Hf₂ZnN (space group Cmcm), (011) facet by r2SCAN+rVV10 → workfunction 3.85 eV
orthorhombic platinum monosilicide, (111) facet by r2SCAN meta-GGA → workfunction 5.14 eV [expt.: PtSi (Pnma): work function = 4.97 eV]
Sc₄Zn₃Ga (space group R-3m), (01-12) facet by r2SCAN meta-GGA → workfunction 3.54 eV
Y₆Ir₅ (space group Immm), (001) facet by r2SCAN+rVV10 → workfunction 2.97 eV
LiMgIn (space group Cmcm), (021) surface by r2SCAN meta-GGA → workfunction 3.10 eV
TiW₃ (space group Fm-3m), (331) facet by r2SCAN meta-GGA → workfunction 4.36 eV
MnPd3Ge2 (space group Pnma), (110) surface by r2SCAN meta-GGA → workfunction 4.45 eV
ThCo₂B₂ (space group I4/mmm), (105) facet, spin-unpolarized by r2SCAN meta-GGA → workfunction 3.19 eV
GdZrB₄ (space group P6/mmm), (10-12) facet by r2SCAN meta-GGA → workfunction 3.43 eV
LaPd₅ (space group P6/mmm), (11-20) facet by r2SCAN meta-GGA → workfunction 4.24 eV
BiIn₂O₅ (space group C2/c), (110) facet by r2SCAN meta-GGA → workfunction 4.99 eV
ditantalum boride (space group I4/mcm), (332) facet by r2SCAN meta-GGA → workfunction 4.38 eV
ReRu₃ (space group P6₃/mmc), (30-31) facet by r2SCAN meta-GGA → workfunction 4.84 eV
Fe2CuGe2 (space group Pnma), (001) surface by r2SCAN meta-GGA → workfunction 4.79 eV
Ti5Ir3 (space group P4/mmm), (104) surface by r2SCAN meta-GGA → workfunction 4.48 eV
Pd₂Se₃ (space group Pbcn), (100) facet by r2SCAN+rVV10 → workfunction 5.27 eV
V₃Ni (space group Pm-3n), (100) facet by r2SCAN meta-GGA → workfunction 4.12 eV
MgCu₄In (space group F-43m), (110) facet by r2SCAN meta-GGA → workfunction 4.18 eV
Mg₅Ga₆ (space group Cmmm), (111) facet by r2SCAN meta-GGA → workfunction 3.94 eV
Pd₅B (space group P2₁/c), (001) facet by r2SCAN meta-GGA → workfunction 4.67 eV
CaRhAl₄Si₂ (space group P4/mmm), (102) facet by r2SCAN meta-GGA → workfunction 4.34 eV
MgAl (space group P4/mmm), (110) facet by r2SCAN+rVV10 → workfunction 3.93 eV
Ta5GeB2 (space group I4/mcm), (001) surface by r2SCAN meta-GGA → workfunction 4.57 eV
Ho6BeS5 (space group C2/m), (131) surface by r2SCAN meta-GGA → workfunction 2.78 eV